First-principles data

[revPBE] NbMoS2Se2, sheet: electronic DOS in a window of about ±0.2 eV centered on the Fermi energy = 0.539 states/eV per atom